Simulation summary

C7H7N5 (P21/c) was studied in r2SCAN+rVV10, where its average net Bader charge per C atom equals 0.54 e, its average net Bader charge per H atom equals 0.25 e and its average net Bader charge per N atom equals -1.11 e.

Within r²SCAN, Ti2Pb2Rb2O7 (P-3m1) is found to have an average net Bader charge per Rb atom of 0.87 e, an average net Bader charge per Pb atom of 1.24 e, an average net Bader charge per Ti atom of 2.22 e and an average net Bader charge per O atom of -1.24 e.